DFT results

| formula | case | functional | remark | site-projected moment of Nb (Hirshfeld scheme) [Bohr magnetons] | net spin moment [Bohr magnetons] |
|---|---|---|---|---|---|
| lone Nb atom on a substrate-free pristine GaS single layer | transition state for permeation through the layer | r2SCAN+rVV10 | the spin state depends on the k-mesh; the top is a crossing of two electronic states; the highest hop lies on one face, not in the crossing | 3.53 | 3 |
| 1T-ZrS<sub>2</sub> monolayer, free-standing, with one top-side S point vacancy and one Nb atom | adatom site after deposition from below | r2SCAN+rVV10 | the spin state depends on the k-mesh | 0.15 | 1 |